At the r²SCAN+rVV10 level, the reaction PH3(g) → PH2* + H* (dissociative adsorption) at the two atoms of one dimer (bare As and bare As) on clean β2(2×4)-reconstructed InAs(001) (the dimer is a top one, 2.96 nm² cell) shows a P-As bond length of the newly formed bond in the product of 2.33 Å and a H-As bond length of the newly formed bond in the product of 1.51 Å.